Computed values

With r²SCAN+rVV10//rev-vdW-DF2, we obtain for the reaction cyclo[CH2CH2CH2CHCH2CH2CHCH]* → cod* + H* on Al/Cu-terminated η2-CuAl(001) (axes b < c < a) (cod: 1,5-cyclooctadiene) (remark: the same calculation in rev-vdW-DF2 missed its lab check) a forward activation barrier from the adsorbed reactant of 1.54 eV.
Calculations on the reaction SiH2Cl2* → SiHCl2* + H* on Ni-terminated δ-Ni2Si(100) (axes b < a < c) precovered with 5.7 Cl per nm² (1.05 nm² cell) with rev-vdW-DF2 (remark: this method missed its lab check on clean surfaces' barriers; the layer rearranges into a higher form than its reference, and a lower one may exist) yield a forward activation barrier from the adsorbed reactant of 0.34 eV and a reverse barrier referenced to the products adsorbed separately of 0.53 eV.
Calculations on the reaction SiH2C(CH3)(NCH3)2* → Me-amd* + SiH2* on Ni/Si-terminated NiSi(010) (axes b < a < c) (Me-amd: N,N'-dimethylacetamidinate) with optB88-vdW//rev-vdW-DF2 (remark: the same calculation in rev-vdW-DF2 missed its lab check) yield a forward activation barrier from the adsorbed reactant of 0.33 eV.
Calculations on the reaction Al(acac)(CH3)* → Al(CH3)* + acac* on Ru(10-11) (acac: acetylacetonate) with RPBE//rev-vdW-DF2 (remark: the barrier may be too low, as DFT didn't follow the whole path) yield a forward activation barrier from the adsorbed reactant of 1.07 eV.
Calculations on the splitting of adsorbed cod into adsorbed cyclo[CH₂CH₂CHCHCH₂CHCHCH] and adsorbed H on Pt(111) (cod: 1,5-cyclooctadiene) with optB88-vdW//rev-vdW-DF2 (remark: the same calculation in rev-vdW-DF2 missed its lab check) yield a forward activation barrier from the adsorbed reactant of 0.68 eV and an apparent activation barrier, referenced to the gas-phase reactant of -1.47 eV.
Calculations on the reaction SiH3N(CH3)2* → N(CH3)2* + SiH3* on Si-terminated C54-TiSi2(111) precovered with 13.2 F per nm² (1.36 nm² cell) with RPBE//rev-vdW-DF2 (remark: the surface itself rearranges; the layer rearranges into a lower form than its reference; it may split as it lands; the layer has a lower arrangement that the search missed; the barrier may be too high, as the path starts above the reactants' lowest state; counts from the reactant's rearranged layer; the top may be too high, as its layer is in a higher form than the reactant's; the search may have missed a lower arrangement of the layer; may include a further rebuilding of the surface; the layer is metastable) yield a forward activation barrier from the adsorbed reactant of 2.16 eV.
Calculations on the elementary step IrCl(CO)₃* → Ir(CO)₃* + Cl* on O-covered Ir(111) with 7.8 preadsorbed O atoms per nm² (supercell area of 1.03 nm²) with rev-vdW-DF2 (remark: this method missed its lab check on clean surfaces' barriers) yield a forward activation barrier from the adsorbed reactant of 0.79 eV, an apparent activation barrier, referenced to the gas-phase reactant of -1.17 eV and a coverage-induced shift of the transition-state energy from its clean-surface value, both relative to the gas phase of 2.02 eV.
Calculations on the reaction Si2H6* → SiH3SiH2* + H* on Si-terminated NbSi2(10-12) precovered with 13.7 Si per nm² (1.53 nm² cell) with RPBE//rev-vdW-DF2 (remark: the layer has a lower arrangement that the search missed; the reactant is unbound in this method, so this means little) yield a forward activation barrier from the adsorbed reactant of 0.75 eV.
With r²SCAN+rVV10//rev-vdW-DF2, we obtain for the reaction cyclo[CH(SiI3)CHCHCHCH]* → (Cp)* + SiI3* on Si-terminated HfSi(210) (axes b < c < a) (remark: the same calculation in rev-vdW-DF2 missed its lab check; it probably has a faster way to split; further bonds break past the saddle) a forward activation barrier from the adsorbed reactant of 0.59 eV and an apparent activation barrier, referenced to the gas-phase reactant of -2.04 eV.
Calculations on Al(CH₃CH(CH₂)CH₃)2F* → Al(CH₃CH(CH₂)CH₃)2* + F* on the Al-terminated NiAl(100) surface with RPBE//rev-vdW-DF2 yield a forward activation barrier from the adsorbed reactant of 0.40 eV and an apparent activation barrier, referenced to the gas-phase reactant of -0.55 eV.
With optB88-vdW//rev-vdW-DF2, we obtain for the reaction Al(CH3)(Cp)* → Al(Cp)* + CH3* on Al-terminated D023-ZrAl3(110) (remark: the same calculation in rev-vdW-DF2 missed its lab check) a forward activation barrier from the adsorbed reactant of 0.07 eV.
With rev-vdW-DF2, we obtain for Ni(CH₂CHCH₂)₂* → Ni(CH₂CHCH₂)(CH₂CCH₂)* + H* over Si-terminated NiSi₂(111) in the presence of 5.2 CH₂CHCH₂ per nm² (supercell area of 1.15 nm²) (remark: this method missed its lab check on clean surfaces' barriers; the surface itself rearranges; it may split as it lands; the layer has a lower arrangement that the search missed; the search may have missed a lower arrangement of the layer) a forward activation barrier from the adsorbed reactant of 2.55 eV.
Calculations on the reaction HCN* → CH* + N* on Al/Cu-terminated θ-CuAl2(101) with r²SCAN+rVV10//rev-vdW-DF2 (remark: the same calculation in rev-vdW-DF2 missed its lab check; the surface itself rearranges) yield a forward activation barrier from the adsorbed reactant of 0.85 eV and an apparent activation barrier, referenced to the gas-phase reactant of -0.70 eV.
With r²SCAN+rVV10//rev-vdW-DF2, we obtain for the reaction Ni(tmeda)* → Ni* + tmeda* on Al-terminated Ni2Al3(10-11) (tmeda: tetramethylethylenediamine) (remark: the same calculation in rev-vdW-DF2 missed its lab check; the surface itself rearranges) a forward activation barrier from the adsorbed reactant of 1.50 eV.
With rev-vdW-DF2, we obtain for the MoSi₂(110) surface step SiHBr₃(a) → SiHBr₂(a) + Br(a) (tetragonal phase, Mo/Si-terminated) (remark: this method missed its lab check; it probably has a faster way to split; the saddle is mainly another motion than the bond's breaking; further bonds break past the saddle) a forward activation barrier from the adsorbed reactant of 0.27 eV and an apparent activation barrier, referenced to the gas-phase reactant of -2.14 eV.
Calculations on Zn(C₂H₅)₂* to Zn(C₂H₅)* + C₂H₅* conversion on an acac-precovered Mo(110) surface (2.3 acac per nm²) (1.75 nm² cell, acac: acetylacetonate) with RPBE//rev-vdW-DF2 (remark: it may split as it lands; the layer has a lower arrangement that the search missed; the reactant is unbound in this method, so this means little) yield a forward activation barrier from the adsorbed reactant of 0.07 eV.